First-principles data

Within MACE-MPA-0 (machine-learned potential), Cs4CaPb3Br12 (Im-3m, cubic) is found to have a compression modulus of 20 GPa. Within DFT-PBEsol, In2AlSbAs2 (Imm2, orthorhombic) (on the lattice of In2GaSbAs2) is found to have a compression modulus of 56 GPa.